crystal, symmetry, case, theory, volume [Å³/atom]
Ba2NiGaF9, P21, -, PBE+U, 14.9
GeBi2Se2Te2, Imm2, -, DFT-PBEsol, 30.0
TiTaCo8Cu2, R3m, uniaxial [0001] strain of -2%, EAM (force field), 12.4
cubic Laves phase CaRh2, -, at 2.5 GPa, PET-OMat-S (machine-learned potential), 17.7
Sr2NbTiO6, I4/m, -, MACE-MPA-0 (machine-learned potential), 12.9
HfTiVN3, I4mm, -, DFT-PBEsol, 9.9
PbSrTa2O6, P4/mmm, -, DFT-r2SCAN, 13.2
In4Ga2PNAs4, C222, -, DFT-PBE, 24.4